Simulation summary

formula & case & functional & remark & result \\
\hline
hydroxylated rutile SnO₂(110) with 4.7 terminal and 4.7 bridging OH per nm² & O atom (in HO2; bonded to O, and to Sn of the surface; accepting an H bond from O) of the adsorbed product of the step OH* + H2O2 → OOH* + H2O, at a coverage of 0.78/nm² & r2SCAN+rVV10 & the product may have lower forms & interatomic distance between bonded O atoms 1.45 Å; d(O–Sn_surf) 2.05 Å; H-bond distance as acceptor, measured to the H on the donor O 2.24 Å; height above the topmost non-hydrogen atom of the adsorbate-free surface 0.1 Å \\
bare In₀.₅Ga₀.₅As (110) substrate & O atom (in O2; bonded to O, and to As of the surface) of reacted O3 (split into O2 (on As and Ga) and O (on As and Ga)), at a coverage of 0.69/nm² & r2SCAN+rVV10 & the alloy is an ordered stand-in; other products may be lower & interatomic distance between bonded O atoms 1.47 Å; d(O–As_surf) 1.79 Å; height above the topmost non-hydrogen atom of the adsorbate-free surface 0.7 Å \\